Calculated properties

| Formula | Space group | System | Theory | Remark | E_surf [J/m²] | experimental value |
|---|---|---|---|---|---|---|
| (11-20)-oriented IrCo surface | R-3m, No. 166 | 6.5 Å thick | DFT-PBE | doubtful: it includes the strain energy of another functional's geometry | 2.91 | - |
| (11-20)-oriented ZnPtAs2 surface | R3m, No. 160 | 6.0 Å thick | DFT-PBE | doubtful: it includes the strain energy of another functional's geometry | 0.35 | - |
| (11-20)-oriented MgCdSSe surface | P3m1, No. 156 | 16.7 Å thick | WC | doubtful: it includes the strain energy of another functional's geometry | 0.41 | - |
| PdSeS | P21/c | (001) surface, 11.4 Å film | DFT-PBE | doubtful: it includes the strain energy of another functional's geometry | 0.54 | - |
| Zn2GeO4 | I-42d | (110) surface, 5.0 Å film | rigid-ion Morse (force field) | - | 1.51 | - |
| Ta2VCN2 | Amm2 | (010) surface, 18.1 Å film | DFT-PBE | - | 3.26 | - |
| (001)-oriented eta-Ta2N3 surface | Pnma, No. 62 | 8.1 Å thick | DFT-PBEsol | - | 2.95 | - |
| millerite (NiS) | R3m | (11-20) surface, 9.4 Å film | DFT-PBEsol | - | 0.81 | - |
| (0001)-oriented hexagonal tantalum disilicide surface | - | 11.0 Å thick | DFT-PBE | - | 2.35 | - |
| (110)-oriented CsCl-type LaZn surface | Pm-3m, No. 221 | 13.3 Å thick | DFT-PBE | - | 0.77 | - |
| wurtzite ZnS | P63mc | (11-20) surface, 5.7 Å film | DFT-PBE | doubtful: it includes the strain energy of another functional's geometry | 0.50 | - |
| (110)-oriented rocksalt tin(II) selenide surface | Fm-3m, No. 225 | 14.7 Å thick | WC | doubtful: it includes the strain energy of another functional's geometry | 0.47 | - |
| (0001)-oriented WRu3 surface | P6_3/mmc, No. 194 | 6.5 Å thick | DFT (LDA) | doubtful: it includes the strain energy of another functional's geometry | 3.22 | - |
| BVS4 | I-4 | (100) surface, 5.0 Å film | PET-OMat-S (machine-learned potential) | - | -0.02 | - |
| (010)-oriented barium selenite surface | P2_1/m, No. 11 | 8.5 Å thick | PET-OMAD-S (machine-learned potential) | - | 0.48 | - |
| (110)-oriented rocksalt rubidium bromide surface | - | 14.5 Å thick | SevenNet-l3i5 (machine-learned potential) | - | 0.17 | - |
| TaNb2Ru9 | P-3m1 | (0001) surface, 20.0 Å film | PW91 | doubtful: it includes the strain energy of another functional's geometry | 2.32 | - |
| (010)-oriented tantalum(V) oxide surface | Pmmn, No. 59 | 6.6 Å thick | DFT (LDA) | doubtful: it includes the strain energy of another functional's geometry | 1.09 | - |
| (11-20)-oriented wurtzite gallium(III) arsenide surface | P6_3mc, No. 186 | 8.0 Å thick | PW91 | - | 0.48 | GaAs (F-43m): surface energy = 0.76 J/m² ((110) face, fracture surface energy) |
| (001)-oriented orthorhombic platinum monosilicide surface | Pnma, No. 62 | 6.0 Å thick | DFT-PBEsol | doubtful: it includes the strain energy of another functional's geometry | 1.83 | - |
| (100)-oriented B3NP2 surface | Imm2, No. 44 | 6.0 Å thick | MACE-MPA-0 (machine-learned potential) | - | 1.12 | - |
| (110)-oriented CsCl-type rhodium aluminide surface | - | 4.2 Å thick | PET-MAD-S 1.6 (machine-learned potential) | - | 2.18 | - |
| SnSSe | Imma | (110) surface, 10.6 Å film | PET-MAD-S 1.6 (machine-learned potential) | - | 0.36 | - |
| Al2PAs | Pmn21 | (110) surface, 3.4 Å film | DFT-PBEsol | - | 0.66 | - |
| (11-20)-oriented SnSi3C4 surface | P3m1, No. 156 | 6.4 Å thick | DFT (LDA) | doubtful: it includes the strain energy of another functional's geometry | 2.36 | - |
| (111)-oriented LaIn3 surface | Pm-3m, No. 221 | 8.3 Å thick | SevenNet-0 (machine-learned potential) | - | 0.55 | - |
| (110)-oriented YIrC2 surface | Amm2, No. 38 | 8.5 Å thick | PET-MAD-S 1.6 (machine-learned potential) | - | 1.58 | - |
| α-quartz SiO2 | P3121 | (0001) surface, 9.1 Å film | MACE-MPA-0 (machine-learned potential) | - | 2.20 | SiO2 (quartz, P3121): mean surface energy = 0.78 J/m² (powder) |
| (100)-oriented BaClBr surface | P4/nmm, No. 129 | 12.3 Å thick | rev-vdW-DF2 | doubtful: it includes the strain energy of another functional's geometry | 0.35 | - |
| (100)-oriented Ru5Rh2 surface | C2/m, No. 12 | 13.2 Å thick | MACE-MPA-0 (machine-learned potential) | - | 2.63 | - |
| (101)-oriented tetragonal molybdenum digermanide surface | - | 9.3 Å thick | DFT-PBE | - | 1.53 | - |
| (110)-oriented sphalerite-type cadmium(II) telluride surface | - | 7.0 Å thick | DFT-PBE | - | 0.23 | - |